| crystal | case | method | Zr-Cl distance at the transition state (a bond that the reaction forms) [Å] | O-H distance at the transition state (a bond that the reaction forms) [Å] | scissile Cl–H bond length in the transition structure [angstrom] |
|---|---|---|---|---|---|
| single-silanol-terminated (101) surface of α-cristobalite SiO<sub>2</sub> with a hydroxyl density of 4.9 nm⁻² | etch step (*O)3ZrF + HCl(g) → (*O)2ZrClF···*OH (HCl adding across the Zr-O back bond; Zr in place of the reacting Si atom), supercell cross-section 1.63 nm² | r²SCAN+rVV10 | 2.80 | 1.49 | 1.39 |